Computed values

At the a learned potential (on structures that it relaxed and DFT didn't) level, double perovskite Ba2MgMoO6 (ion: Cu, by: interstitial, directions: 1) shows a MLIP migration barrier of interstitial Cu along the lowest-energy path of 0.383 eV. According to DFT-r2SCAN, a (01-12)-oriented Ta2V3Mn surface (No. 166) (spin-paired calculation) has a surface energy γ of 3.5 J/m^2. At the DFT-r2SCAN level, La6Ge3N2 (I4/mmm) shows a net spin moment of 0.0 μ_B/atom. At the derived from HSE06, and from the study of doping limits (r2SCAN, against HSE06's band edges) level, In2(CN2)3 (No. 167) shows a Fermi energy range ΔE_F between the two doping limits of 2.36 eV. At the DFT-r2SCAN level, Hf2V2C3 (R-3m) shows a ρ of 9.84 g/cm3, a decomposition energy ΔE_d (compound minus competing phases) of 132 meV per atom, a cohesive energy of 7.16 eV per atom and a density of states at the Fermi energy of 0.37 per eV per atom. At the DD-RSH-CAM level, beta-silicon nitride shows a computed DD-RSH-CAM direct–fundamental gap difference E_g,dir − E_g of 0.24 eV. According to r2SCAN, against HSE06's band edges, a Ni_i center in ordered AlSb0.5P0.5 (No. 122) has a donor level below the CBM of 1.34 eV and a depth of the defect's deepest level from the nearer band edge of 0.47 eV. At the DFT-r2SCAN level, a (1 0 0)-oriented Ta6Mo5Ni surface (No. 71) (spin-paired calculation) shows a surface energy γ of 2.8 J/m^2.